Calculated properties

Compound, Symmetry, Functional, Result
Rh6Ga5, Immm, DFT-r2SCAN, real dielectric function ε1(633 nm) -0.38; ε2 at 633 nm 16
Sr3Cu4Zn4 intermetallic, #12, DFT-r2SCAN, lightness (L*) 88; CIELAB a* -2; CIELAB yellow-blue coordinate b* 7; C* value in CIELAB color space 7
In2PoSe2, #109, r²SCAN+rVV10, electron band mass 0.18 m0
La2TaIr3Si4, P-4m2, DFT-r2SCAN, N_5d(EF) of La in states/(eV·La atom) 0.71; N_4f(EF) of La in states/(eV·La atom) 0.097; N_5d(EF) of Ta in states/(eV·Ta atom) 0.86; N_5d(EF) of Ir in states/(eV·Ir atom) 0.60; N_3p(EF) of Si in states/(eV·Si atom) 0.39